- SbGaAl2N4 (space group Pm, No. 6): r2SCAN (remark: doubtful: it includes the strain energy of another functional's geometry) E_form -0.6 eV/atom
- LiNa4Br5 (space group I4/mmm, No. 139), +1% uniaxial strain along [001]: PBE average volume per atom 26 Å³ per atom
- hollandite-type Cr4KO8: r2SCAN maximum site-projected spin moment 2.440 μB
- Pt2VSi3 (space group Pmc2_1, No. 26): PBE E_form -0.6 eV/atom